With r²SCAN, we obtain for aluminum substituting for iridium (AlIr) in Cs2IrCl4Br2 in I4/mmm (site fraction 1/4) a lattice parameter a of 7.579 angstrom, a lattice parameter c of 9.904 angstrom, an average distance from the dopant site to its 6 nearest neighbors of 2.410 angstrom and a relative change in volume per atom of 0.205 %.
Calculations on a neutral palladium-on-tellurium antisite (PdTe) (4-fold site) in Pd3Te8 in R-3 (supercell size: 33 atoms) with r²SCAN yield a D(E) averaged from about 0.4 eV below to about 0.4 eV above EF of 0.530 states/eV per atom.
With PET-MAD-S 1.6 (machine-learned potential), we obtain for SrCa4Mg in P4/mmm (remark: without LO-TO splitting) a top zone-centre optical mode of 184 cm⁻¹.
Calculations on the (11-20) surface of SnHgS2 in P-3m1 (5.4 Å film) with r²SCAN yield an electron affinity (EA) of 4.5 eV.
Calculations on Ta2W3Mo2 in C2/m with vdW-DF3-opt1 yield a D(E) averaged from about 0.4 eV below to about 0.4 eV above EF of 0.554 states/eV per atom.
Calculations on magnesium substituting for lithium (MgLi) in K5LiSb2 in R-3m (site fraction 1/4) with r2SCAN+rVV10 (remark: doubtful) yield a net μ_spin per cell of 0.250 Bohr magnetons and a maximum site-projected spin moment of 0.025 Bohr magnetons.
Calculations on Na substituting for Mo in wolframite-type MgMoO4 in P2/c (1 in 4) with PBEsol yield a net μ_spin per cell of 3 Bohr magnetons and a maximum site-projected spin moment of 0.798 Bohr magnetons.
Calculations on a (100)-oriented film of Ta4W (≈7-Å-thick layer, film plane {210} in the underlying cubic frame, outermost Ta exchanged for Mo) with r²SCAN yield a calculated band gap Eg of 0.0 eV.
With r²SCAN, we obtain for V3MnIr4 in Cmmm (remark: doubtful) a D(E) averaged from about 0.4 eV below to about 0.4 eV above EF of 0.706 states/eV per atom, a near-EF spin polarization of -23.09 % and a maximum site-projected spin moment of 3.337 Bohr magnetons.
Calculations on Cs2SeTe2 in Cmc2_1 with r²SCAN yield an electron band mass of 0.43 mₑ.
With r²SCAN, we obtain for the (110) surface plane of GaGe2Sb in I-42d (8.4 Å thick film) a WF of 4.5 eV.
Calculations on MgZr2Pt in P4mm with PBEsol yield a second-order elastic constant C13 of 79.21 GPa, a second-order elastic constant C33 of 107.3 GPa, a second-order elastic constant C44 of 69.83 GPa, a Poisson's ratio (Voigt–Reuss–Hill average) of 0.289, a polycrystalline P-wave velocity of 4.387 km/s and a polycrystalline transverse sound velocity of 2.388 km/s.